DFT results

HSE06 run on alpha-quartz SiO2 (P3221, no. 154), C_Si–Sn_Si complex, lowest-energy configuration for each charge state (remark: not checked against measurements) finished: ΔE^f (q = 0, hydrostatic, ΔV/V_0 = -1.5%) = -58 meV, ΔE^f (q = 0, hydrostatic, ΔV/V_0 = +1.5%) = 65 meV, change in defect formation energy at -2% biaxial strain in the (001) plane for charge state 0 = -130 meV, change in defect formation energy at +2% biaxial strain in the (001) plane for charge state 0 = 157 meV, formation enthalpy change of the defect in charge state 0 with uniaxial loading along [100] to -1% strain, preferred orientation = -81 meV, formation enthalpy change of the defect in charge state 0 with uniaxial loading along [100] to +1% strain, preferred orientation = -7 meV
HSE06 run on theta-Al2O3, N_O–N_O complex, lowest-energy configuration for each charge state (remark: not checked against measurements) finished: ΔE_form at ε_vol = -1.5% (hydrostatic), q = +2, E_F at VBM = 130 meV, ΔE_form at ε_vol = +1.5% (hydrostatic), q = +2, E_F at VBM = -133 meV, E_form(ε_biax = -2%) − E_form(ε_biax = 0), (001) plane, q = +2, E_F = E_V = 152 meV, E_form(ε_biax = +2%) − E_form(ε_biax = 0), (001) plane, q = +2, E_F = E_V = -150 meV, change in defect formation energy at -1% strain under uniaxial stress along [100], charge state +2, Fermi level at the VBM = -60 meV, change in defect formation energy at +1% strain under uniaxial stress along [100], charge state +2, Fermi level at the VBM = 62 meV
HSE06 run on 4H-SiC (P63mc), Mg on Si's site next to P on C's site, in its lowest form at each charge (remark: the spin is unsure; not checked against measurements) finished: ΔE_form at ε_vol = -1.5% (hydrostatic), q = +1, E_F at VBM = 374 meV, ΔE_form at ε_vol = +1.5% (hydrostatic), q = +1, E_F at VBM = -368 meV, E_form(ε_biax = -2%) − E_form(ε_biax = 0), (001) plane, q = +1, E_F = E_V = 1129 meV, E_form(ε_biax = +2%) − E_form(ε_biax = 0), (001) plane, q = +1, E_F = E_V = -989 meV, strain-induced shift in formation energy for the lowest-energy defect orientation, uniaxial stress along [100], -1% strain, q = +1, E_F = E_VBM = 261 meV, strain-induced shift in formation energy for the lowest-energy defect orientation, uniaxial stress along [100], +1% strain, q = +1, E_F = E_VBM = -190 meV
HSE06 run on baddeleyite-type HfO2, La_Hf–W_Hf complex, lowest-energy configuration for each charge state (remark: not checked against measurements) finished: ΔE_form at ε_vol = -1.5% (hydrostatic), q = +1, E_F at VBM = 153 meV, ΔE_form at ε_vol = +1.5% (hydrostatic), q = +1, E_F at VBM = -203 meV, E_form(ε_biax = -2%) − E_form(ε_biax = 0), (001) plane, q = +1, E_F = E_V = 124 meV, E_form(ε_biax = +2%) − E_form(ε_biax = 0), (001) plane, q = +1, E_F = E_V = -335 meV, change in defect formation energy at -1% strain under uniaxial stress along [100], charge state +1, Fermi level at the VBM = 25 meV, change in defect formation energy at +1% strain under uniaxial stress along [100], charge state +1, Fermi level at the VBM = -38 meV
HSE06 run on w-AlN, Ge_Al–Li_Al complex, lowest-energy configuration for each charge state (remark: the spin is unsure; not checked against measurements) finished: ΔE_form at ε_vol = -1.5% (hydrostatic), q = +1, E_F at VBM = 93 meV, ΔE_form at ε_vol = +1.5% (hydrostatic), q = +1, E_F at VBM = -99 meV, E_form(ε_biax = -2%) − E_form(ε_biax = 0), (001) plane, q = +1, E_F = E_V = 15 meV, E_form(ε_biax = +2%) − E_form(ε_biax = 0), (001) plane, q = +1, E_F = E_V = -69 meV, strain-induced shift in formation energy for the lowest-energy defect orientation, uniaxial stress along [100], -1% strain, q = +1, E_F = E_VBM = -22 meV, strain-induced shift in formation energy for the lowest-energy defect orientation, uniaxial stress along [100], +1% strain, q = +1, E_F = E_VBM = -25 meV
HSE06 run on HfZrO4 (Pc, no. 7), Ga_Hf–Ti_Hf complex, alloy with ordered site occupancies, energetically preferred defect structure taken separately for each charge (remark: the pair may not be bound; the supercell may bias an open shell's anisotropy; not checked against measurements) finished: ΔE_form at ε_vol = -1.5% (hydrostatic), q = -2, E_F at VBM = -2 meV, ΔE_form at ε_vol = +1.5% (hydrostatic), q = -2, E_F at VBM = -19 meV, E_form(ε_biax = -2%) − E_form(ε_biax = 0), (001) plane, q = -2, E_F = E_V = -134 meV, E_form(ε_biax = +2%) − E_form(ε_biax = 0), (001) plane, q = -2, E_F = E_V = -114 meV, change in defect formation energy at -1% strain under uniaxial stress along [100], charge state -2, Fermi level at the VBM = -22 meV, change in defect formation energy at +1% strain under uniaxial stress along [100], charge state -2, Fermi level at the VBM = -4 meV
HSE06 run on wurtzite GaN (P63mc, no. 186), Be_Ga–P_N complex, lowest-energy configuration for each charge state (remark: not checked against measurements) finished: ΔE^f (q = 0, hydrostatic, ΔV/V_0 = -1.5%) = 111 meV, ΔE^f (q = 0, hydrostatic, ΔV/V_0 = +1.5%) = -112 meV, change in defect formation energy at -2% biaxial strain in the (001) plane for charge state 0 = 158 meV, change in defect formation energy at +2% biaxial strain in the (001) plane for charge state 0 = -208 meV, formation enthalpy change of the defect in charge state 0 with uniaxial loading along [100] to -1% strain, preferred orientation = 18 meV, formation enthalpy change of the defect in charge state 0 with uniaxial loading along [100] to +1% strain, preferred orientation = -43 meV
HSE06 run on diamond-cubic Ge, Si_Ge–F_i complex, lowest-energy configuration for each charge state finished: ΔE_form at ε_vol = -1.5% (hydrostatic), q = -1, E_F at VBM = 27 meV, ΔE_form at ε_vol = +1.5% (hydrostatic), q = -1, E_F at VBM = -27 meV, formation energy shift for q = -1 at E_F = E_V under -2% in-plane biaxial strain on (001), energetically preferred orientation = -51 meV, formation energy shift for q = -1 at E_F = E_V under +2% in-plane biaxial strain on (001), energetically preferred orientation = -223 meV, strain-induced shift in formation energy for the lowest-energy defect orientation, uniaxial stress along [110], -1% strain, q = -1, E_F = E_VBM = -67 meV, strain-induced shift in formation energy for the lowest-energy defect orientation, uniaxial stress along [110], +1% strain, q = -1, E_F = E_VBM = -66 meV
HSE06 run on HfSiO4 (I41/amd, no. 141), Al_Si–H_i complex, lowest-energy configuration for each charge state (remark: the supercell may bias an open shell's anisotropy; not checked against measurements) finished: ΔE_form at ε_vol = -1.5% (hydrostatic), q = +1, E_F at VBM = 134 meV, ΔE_form at ε_vol = +1.5% (hydrostatic), q = +1, E_F at VBM = -131 meV, E_form(ε_biax = -2%) − E_form(ε_biax = 0), (001) plane, q = +1, E_F = E_V = 158 meV, E_form(ε_biax = +2%) − E_form(ε_biax = 0), (001) plane, q = +1, E_F = E_V = -119 meV, strain-induced shift in formation energy for the lowest-energy defect orientation, uniaxial stress along [100], -1% strain, q = +1, E_F = E_VBM = 34 meV, strain-induced shift in formation energy for the lowest-energy defect orientation, uniaxial stress along [100], +1% strain, q = +1, E_F = E_VBM = -34 meV